Computed values

orthorhombic Y3In5 (Cmcm)
functional: DFT (r2SCAN)
shear modulus μ: 28 GPa
modulus of elasticity: 73 GPa

tetragonal Tm2Ni2Sn (P4/mbm)
functional: r2SCAN with the coupling to phonons
electronic specific heat coefficient γ calculated with r2SCAN: 9.00 mJ/(mol K²)